Simulation summary

We ran TPSS on GaAl4As5 in I-4m2 (remark: doubtful) and found that its effective mass of electrons is 0.32 m0.

When KNaSe6At2 in R3 is calculated with PBEsol, the effective mass of electrons is 0.39 m0.

When ScAgS2 in P3m1 is calculated with HISS+SOC, the effective mass of electrons is 0.89 m0.

We ran r2SCAN+rVV10 on Tl4Cu3AgS4 in I-42m and found that its effective mass of electrons is 0.31 m0.

When MgAs2O6 in P-31m is calculated with LDA, the effective mass of electrons is 0.33 m0.

When CsAgAu2Se2 in C2/m is calculated with LDA (remark: doubtful), the effective mass of electrons is 0.37 m0.

When KCaI2Br in Cmcm is calculated with r2SCAN, the effective mass of electrons is 0.65 m0.

We ran SCAN on Rb2SeBr4I2 in C2/m (remark: doubtful) and found that its effective mass of electrons is 0.37 m0.

When rock-salt NaBr in Fm-3m (+2% uniaxial strain along [110], other dimensions held) is calculated with r2SCAN, the effective mass of electrons is 0.33 m0.

We ran r2SCAN on NaBrF2 in P63/mmc and found that its effective mass of electrons is 0.84 m0.

We ran TASK on BeMg4S5 in I-4m2 and found that its effective mass of electrons is 0.49 m0.

We ran r2SCAN on TlPbTeI in R3m and found that its effective mass of electrons is 0.56 m0.

When CdTiN2 in R-3m is calculated with WC, the effective mass of electrons is 1.15 m0.

We ran SCAN+rVV10 on PbMg5Se6 in C2/m and found that its effective mass of electrons is 0.41 m0.

When CdZn3Se3Te in Pmm2 is calculated with revTPSS, the effective mass of electrons is 0.09 m0.

When Li2ScGaTe4 in I-4 is calculated with HSE06, the effective mass of electrons is 0.57 m0.

We ran PBEsol on InGaScAsS3 in Cm (remark: doubtful) and found that its effective mass of electrons is 0.21 m0.

We ran PBEsol on Ag2Al2Se3S in C2 and found that its effective mass of electrons is 0.14 m0.

When Sc2Hf2O7 in Fd-3m is calculated with PBEsol, the effective mass of electrons is 0.64 m0.

We ran rVV10 on Hf3SSe5 in P3m1 and found that its effective mass of electrons is 0.49 m0.

We ran r2SCAN on Cs2K2CdP2 in R-3m and found that its effective mass of electrons is 0.32 m0.

We ran HSE12s on HgMg4SSe4 in R3m and found that its effective mass of electrons is 0.18 m0.

We ran r2SCAN on Ba3CaBiTe2Br in Immm (remark: doubtful) and found that its effective mass of electrons is 0.39 m0.

When Ag2HgZrS2TeSe in P1 is calculated with r2SCAN (remark: doubtful), the effective mass of electrons is 0.45 m0.